Calculated properties

Formula & Symmetry & System & Method & Remark & Result \\
\hline
ordered Zr$_{0.5}$Ti$_{0.5}$Si & Pmc2$_{1}$, no. 26 & - & SevenNet-0 (machine-learned potential) & - & average volume per atom 16.5 Å3/atom \\
Mg$_{6}$SbPAs$_{2}$ & Fmm2, no. 42 & - & PBEsol & doubtful & mean clamped-ion dielectric constant 9.111; static refractive index n(0) averaged over directions 3.018 \\
monoclinic ZrO2 & P21/c & (010) surface, 10.5 Å film & PBE & - & ionization potential (IP) 3.64 eV \\
HfZr5Au2Ag & Fmm2 & (100) surface, 4.6 Å film & r2SCAN & - & ⟨d$_{NN}$⟩ 2.823 Å; distance between the top and bottom atomic planes of the slab 3.108 Å; minimum interatomic distance 2.803 Å \\